Simulation summary

- Si-rich hydrogenated amorphous silicon nitride (a-SiN:H, 13 at.% H, Si52N56H16 supercell), reaction Si-N + HF → Si-F + H-N of one molecule with one Si-N bond, at one 1.79 Å bond picked for a low product, with the attacked Si bonded to 3 N and 1 Si, and the leaving N to 3 Si at angles of 111° and 128° to the bond: r²SCAN+rVV10 (remark: this method missed its lab check on reaction energies; the glass is a bond-switching model) reaction energy (from the free gas and the empty glass, negative if favourable) -1.91 eV